{"compound": "Ti₂Nb₃Co₄CuGe₅", "space_group": "Pnma", "method": "DFT (r2SCAN)", "average volume per atom [Å³/atom]": 14.0}
{"compound": "Cs₂Pd₃SnSe₆", "space_group": "R-3m", "method": "r2SCAN+rVV10", "average volume per atom [Å³/atom]": 28.2}
{"compound": "K2ZrSb2Se6", "space_group": "C2/m", "method": "r2SCAN+rVV10", "average volume per atom [Å³/atom]": 29.8}
{"compound": "LiCr(CO₃)₂", "space_group": "R-3", "method": "r2SCAN+U", "average volume per atom [Å³/atom]": 9.0}